First-principles data

HSE06 gives the (100) CuSn2 surface in Pnma (5.3 Å film) (remark: doubtful: it includes the strain energy of another functional's geometry) a surface energy σ of 0.5 J/m².
In the lab, Au (Fm-3m) shows a work function of 5.1 eV (photoelectric). LDA predicts that the (11-20) surface of hcp Au in P63/mmc (4.3 Å film) (remark: doubtful: the k-mesh, or the interpolation on it, may be too coarse) has an E_vac − EF of 5.6 eV.
BLYP+D3(BJ) gives As incorporated on the Te sublattice (next to 3 Cd and 1 Hg) in MgCdHg3Te5 in Cm (1 in 15) a substitution energy E_sub of 1.0 eV.
r2SCAN gives the (11-20) ZnReF6 surface in R-3 (5.2 Å film) a surface energy σ of 0.8 J/m².
MACE-MPA-0 (machine-learned potential) predicts that Co3NiAg2Al15 in Cm has a S-wave velocity of the polycrystalline material of 2.870 km s⁻¹ and a θD from elastic constants of 389.4 K.
rVV10 predicts that Fe incorporated on the Nb sublattice in TaNbMo2S8 in Pmm2 (1 in 4) has a substitution energy E_sub of 1.5 eV.
MVS gives the (100) PtCu3 surface in I4/mmm (5.6 Å film) an E_vac − EF of 4.7 eV.
MACE-MPA-0+D3(BJ) (machine-learned potential) gives BaPdO3 in C2/m a minimum optical phonon frequency ω_min at the Γ point (imaginary modes negative) of 48.27 1/cm.
PBEsol predicts that the (11-20) NiAgAl3 surface in R3m (8.5 Å film) has a DOS near EF (about ±0.2 eV) of 0.507 states/eV per atom.
rev-vdW-DF2 predicts that SnGeZrF8 in Cm has a crystallographic density Dx of 3.951 g/cm3, an avg. NN distance rNN of 2.019 angstrom, an a-axis length of 9.921 angstrom, a unit-cell edge length b of 7.501 angstrom, a c-axis lattice parameter of 5.146 angstrom and a conventional unit cell angle β of 107.4 °.
r2SCAN gives the (10-10) Y3PtPd2Sn3 surface in P-62m (19.3 Å film) an avg. NN distance rNN of 2.841 angstrom, a film thickness (nucleus to nucleus) of 17.85 angstrom and a smallest interatomic separation of 2.724 angstrom.
HSE12s predicts that a neutral W vacancy in a sheet of WMoS2Te2 (36-atom cell) (remark: doubtful) has an ionisation energy of 4.7 eV.
HSE06 predicts that Zn incorporated on the Cd sublattice in CsCdBr3 in P63/mmc (1 in 12) has an a-axis length of 7.832 angstrom, a c-axis lattice parameter of 6.825 angstrom, a mean distance between the dopant and its 6 nearest neighbours of 2.655 angstrom and a ΔV_atom/V_atom of -0.673 %.
HSE06 predicts that Ag2Zn3Al2 in C2/m has a DOS near EF (about ±0.4 eV) of 0.276 states/eV per atom.
HSE06 predicts that the (001) NbVB surface in I4/mmm (19.5 Å film) has a calculated bandgap of 0.0 eV.
Measurements on bulk La2Se3 (I-43d) find a band gap of 2.3 eV. HSE06 predicts that the (001) La2Se3 surface in P21/m (8.4 Å film) has a calculated smallest valence-to-conduction band gap at the same k-point of 1.790 eV.